Calculated properties

zirconium niobium carbide Zr$_{2}$Nb$_{2}$C$_{3}$ (R$\bar{3}$m) by MACE-MPA-0 (machine-learned potential) -> shear modulus (Hill average) 86.80 GPa, Young's modulus (Hill average) 227.1 GPa, elastic constant C11 371.8 GPa, elastic constant C12 130.3 GPa, elastic constant C13 119.2 GPa, elastic constant C33 304.9 GPa
HgAg$_{2}$GeS$_{3}$Te (Cm) by DFT (PBEsol) -> bulk modulus 48 GPa